DFT results

We ran DFT-r2SCAN on calcite-type AlBO3 and found that its lowest optical phonon at the zone centre (negative if imaginary) is 322.2 cm⁻¹, its mean electronic relative permittivity is 3.037, its long-wavelength refractive index (mean over directions) is 1.743 and its birefringence (extraordinary less ordinary index) is -0.073.